ZnCdMgTe3(10-10) (space group P63mc), 3.9 Å thin film by revPBE → calculated band gap 2.29 eV
L11 PtCo(10-10), 6.2 Å thin film by GGA-PBE → net magnetic moment 1.15 μB per atom
CdInAlO4 (space group Cm), neutral Al-on-In antisite, under -1.6% of biaxial strain in the (11-20) plane (on the ordered crystal's own axes), 28-atom cell, from the pure elements by MACE-MPA-0 (machine-learned potential) → formation energy -2.76 eV
Al8CoLu2 (space group Cmmm), La_Lu defect, 1 out of 6 by GGA-PBE (remark: doubtful: it includes the strain energy of another functional's geometry) → substitution energy 0.82 eV